Calculated properties

amorphous HfO2 between TiN(001) electrodes with 5.2 more O per nm², N atom (bonded to 6 Ti at 2.11 to 2.14 Å; 3.5 Å from the defect's centre; 4.3 Å into the electrode from the electrode's outer plane) at interstitial H (3.2 Å into the electrode from the electrode's outer plane) in a stack | DFT-r2SCAN (remark: one small model of the interface; the stack has a lower, rebuilt form) | Bader charge on N in the ground state: -1.84 e